DFT results

monoclinic ordered ZnS0.6Te0.4 (C2, no. 5), +3% uniaxial strain parallel to [010] by DSH -> computed bandgap energy 2.79 eV